| crystal | space group | system | theory | remark | energy of formation [eV] |
|---|---|---|---|---|---|
| Mg8LaZn4 | I4/mmm | neutral Zn on the La site, 52-atom supercell, elemental reference states | DFT-LDA | doubtful: it includes the strain energy of another functional's geometry | 2.84 |
| Ti3IrCo2 | P4/mmm | neutral Ti vacancy (13-fold site), 24-atom cell, from the pure elements | r2SCAN meta-GGA | doubtful: it includes the strain energy of another functional's geometry | 2.30 |